Simulation summary

We ran HSE on the (110) surface plane of HfNb2Mo (No. 123) (6.8 Å thick film) and found that its mean density of states in a window of roughly ±0.2 eV centred on EF is 0.830 states/eV per atom.

When CuBiO2 (No. 12) is calculated with vdW-DF2 (remark: doubtful: it includes the strain energy of another functional's geometry), the E_form is -1.11 eV/atom.

When the (010) surface of Sc2InN3 (Pmmn) (4.5 Å film) is calculated with HSEsol, the EA is 2.01 eV.

We ran r²SCAN on the (001) surface plane of MgH2OCl2 (No. 62) (5.6 Å thick film) and found that its surface formation energy is 0.41 J/m2.

We ran r2SCAN+D4+SOC on Fr5HF4 (No. 87) and found that its theoretical lowest direct bandgap is 3.740 eV.

We ran TASK on Ta incorporated on the Hf sublattice in Hf2Pd9Sn (No. 123) (site fraction 1/4) and found that its mean density of states in a window of roughly ±0.4 eV centred on EF is 0.274 states/eV per atom.

We ran rVV10 on MoTe2 (No. 187) and found that its theoretical bandgap is 0.69 eV. As measured, MoTe2 (2H) has a band gap of 1.0 eV (approximate value).

We ran PET-OMAD-S (machine-learned potential) on As incorporated on the Si sublattice (3-fold site) in Hf3Cu4Si4 (No. 12) (site fraction 1/12) and found that its substitutional energy is 0.43 eV.

We ran r²SCAN on Sn3TeSe3 (No. 11) and found that its E_form is -0.32 eV/atom.

We ran PBEsol+DMFT on the (010) surface plane of RuIrCo4 (No. 38) (3.9 Å thick film) and found that its maximum dynamically screened moment of a d shell in the paramagnetic state is 1.389 Bohr magnetons, its maximum equal-time d-shell moment is 1.827 Bohr magnetons and its quasiparticle mass renormalisation is 2.826.

We ran SCAN+rVV10 on Sr2Mg2GaSn (No. 26) (remark: doubtful: it includes the strain energy of another functional's geometry) and found that its ΔH_mix relative to SrMgSn (Pnma) and SrMgGa (Pnma) is 9.028 meV atom⁻¹.

When a neutral Ga-on-In antisite defect (site 1 of 2) in In4GaAs5 (No. 119) (supercell of 30 atoms) is calculated with r²SCAN, the average outward displacement of the defect's nearest neighbors is -0.144 Å and the largest displacement of a host atom is 0.145 Å.